Simulation summary

We ran N12 on a neutral Ga vacancy (site 4 of 4) in Ti3Ga5 in Pmmm (32-atom cell) and found that its density of states within about 0.4 eV of the Fermi level is 0.617 states/eV per atom. When the (11-20) surface of SmTlSe2 in R-3m (4.2 Å film) is calculated with DFT-r2SCAN, the magnetic moment is 1.3 μB/atom. We ran DFT-PBEsol on a neutral Ag vacancy (site 1 of 2) in BaAg2GeSeTe3 in P1 (32-atom cell, from the pure elements) and found that its formation energy is 0.4 eV. We ran r2SCAN+rVV10 on the point defect Hf<sub>Ti</sub> in Al<sub>2</sub>Co<sub>2</sub>IrRhTi<sub>2</sub> in P-4m2 (1 in 8) and found that its density of states within about 0.4 eV of the Fermi level is 0.297 states/eV per atom, its spin polarisation near the Fermi level is 95.59 %, its net spin moment of the cell is 8 μB and its largest spin moment on one atom is 1.286 μB. When the (010) surface of BaAg5Zn2 in Immm (11.4 Å film) is calculated with DFT-HSE06 (remark: doubtful: it includes the strain energy of another functional's geometry), the surface energy is 0.7 J/m2. When an atomically thin sheet of NbPdTe<sub>2</sub> in P2<sub>1</sub>/c (2 layers) is calculated with r2SCAN+D3(BJ), the mean distance to the nearest neighbour is 2.689 Å, the height between the outermost atoms is 12.10 Å and the mean spacing of the layers is 7.313 Å. When LaSc2Al3 in P4/mmm is calculated with DFT-r2SCAN, the calculated band gap is 0.0 eV. When the point defect As<sub>N</sub> (next to 3 Mo and 3 V) in Mo<sub>5</sub>N<sub>8</sub>V<sub>3</sub> in P-3m1 (1 in 16) is calculated with vdW-DF-cx (remark: doubtful: it includes the strain energy of another functional's geometry), the substitution energy is 4.3 eV. When the (001) surface of CeRu4Sn6 in I-42m (14.6 Å film) is calculated with HISS (remark: doubtful: it includes the strain energy of another functional's geometry), the surface energy is 1.7 J/m2. We ran DFT-r2SCAN on neodymium orthoarsenate in I4<sub>1</sub>/a and found that its magnetic moment is 0.5 μB/atom. We ran PET-OMAD-S (machine-learned potential) on Ag substituting for Ta in TaPd2 in Immm (1 in 9) and found that its substitution energy is 1.4 eV. When the neutral point defect Ni<sub>Cu</sub> (next to 6 Cu and 6 Ni) in Cu<sub>7</sub>Ni<sub>2</sub> in P-31m (27-atom cell, Ni-rich) is calculated with BEEF-vdW (remark: doubtful: it includes the strain energy of another functional's geometry), the formation energy is -0.1 eV.